Calculated properties

## Chevrel phase InMo6Se8, r2SCAN-relaxed structure
LAK + Boltzmann transport with a constant relaxation time results
remark: the same calculation in r2SCAN missed its lab check on Hall coefficients for a constant mean free path; a component's sign depends on the scattering that is assumed
low-field Hall coefficient R0 for H ∥ a at T = 295 K: -10.3 ×10⁻¹⁰ m³/C
low-field ordinary RH (295 K, H ∥ c): -6.85 ×10⁻¹⁰ m³/C
directional mean of the ordinary Hall coefficient for ωcτ ≪ 1 at 295 K (RH < 0 for electrons): -9.14 ×10⁻¹⁰ m³/C

## indium triphosphide (R-3m, rhombohedral), r2SCAN-relaxed structure
PBEsol + Boltzmann transport with a constant mean free path results
remark: the same calculation in r2SCAN missed its lab check; the mean Hall coefficient's sign depends on the scattering that is assumed
low-field Hall coefficient R0 for H ∥ a at T = 295 K: 13.3 ×10⁻¹⁰ m³/C
low-field ordinary RH (295 K, H ∥ c): 20.8 ×10⁻¹⁰ m³/C
directional mean of the ordinary Hall coefficient for ωcτ ≪ 1 at 295 K (RH < 0 for electrons): 15.8 ×10⁻¹⁰ m³/C

## La7Rh3 (P63mc, hexagonal), r2SCAN-relaxed structure
HSE06 + Boltzmann transport with a constant relaxation time results
remark: the same calculation in r2SCAN missed its lab check on Hall coefficients for a constant mean free path
low-field Hall coefficient R0 for H ∥ a at T = 295 K: 5.49 ×10⁻¹⁰ m³/C
low-field ordinary RH (295 K, H ∥ c): 16.7 ×10⁻¹⁰ m³/C
directional mean of the ordinary Hall coefficient for ωcτ ≪ 1 at 295 K (RH < 0 for electrons): 9.23 ×10⁻¹⁰ m³/C

## Lu3Cu3Ga8 (Immm), r2SCAN structure, axes a < b < c
r2SCAN with spin–orbit coupling + Boltzmann transport with a constant relaxation time results
remark: the same calculation in r2SCAN missed its lab check on Hall coefficients for a constant mean free path; the mean Hall coefficient's sign depends on the scattering that is assumed
low-field Hall coefficient R0 for H ∥ a at T = 295 K: 0.016 ×10⁻¹⁰ m³/C
low-field ordinary Hall constant at 295 K for a field applied along the b direction (positive if hole-like): -2.07 ×10⁻¹⁰ m³/C
low-field ordinary RH (295 K, H ∥ c): 8.78 ×10⁻¹⁰ m³/C
directional mean of the ordinary Hall coefficient for ωcτ ≪ 1 at 295 K (RH < 0 for electrons): 2.24 ×10⁻¹⁰ m³/C

## rock salt mercury(II) telluride (Fm-3m, cubic), r2SCAN-relaxed structure
PBEsol + Boltzmann transport with a constant mean free path results
remark: the same calculation in r2SCAN missed its lab check; without dispersion, so weakly bound layers or chains may lie too far apart; the lattice has imaginary phonons at 295 K in one or more functionals; the mean Hall coefficient's sign depends on the scattering that is assumed
ordinary RH at 295 K (low-field limit, negative if electron-like): 1.47 ×10⁻¹⁰ m³/C

## CaPtSb (Pnma, orthorhombic), r²SCAN geometry, b < a < c setting
r2SCAN + Boltzmann transport with a constant relaxation time results
remark: this method missed its lab check on Hall coefficients for a constant mean free path; a component's sign depends on the scattering that is assumed; so anisotropic that a polycrystal's value can lie far from the mean
low-field Hall coefficient R0 for H ∥ a at T = 295 K: 7.99 ×10⁻¹⁰ m³/C
low-field ordinary Hall constant at 295 K for a field applied along the b direction (positive if hole-like): 0.295 ×10⁻¹⁰ m³/C
low-field ordinary RH (295 K, H ∥ c): 3.85 ×10⁻¹⁰ m³/C
directional mean of the ordinary Hall coefficient for ωcτ ≪ 1 at 295 K (RH < 0 for electrons): 4.04 ×10⁻¹⁰ m³/C

## Bi3In4Pb (I4/mcm, tetragonal), r2SCAN-relaxed structure
LAK + Boltzmann transport with a constant relaxation time results
remark: the same calculation in r2SCAN missed its lab check on Hall coefficients for a constant mean free path; without dispersion, so weakly bound layers or chains may lie too far apart; so anisotropic that a polycrystal's value can lie far from the mean
low-field Hall coefficient R0 for H ∥ a at T = 295 K: 13.4 ×10⁻¹⁰ m³/C
low-field ordinary RH (295 K, H ∥ c): 6.14 ×10⁻¹⁰ m³/C
directional mean of the ordinary Hall coefficient for ωcτ ≪ 1 at 295 K (RH < 0 for electrons): 11.0 ×10⁻¹⁰ m³/C

## CdLa4Ru (F-43m, cubic), r2SCAN-relaxed structure
HSE06 + Boltzmann transport with a constant mean free path results
remark: the same calculation in r2SCAN missed its lab check
ordinary RH at 295 K (low-field limit, negative if electron-like): 4.18 ×10⁻¹⁰ m³/C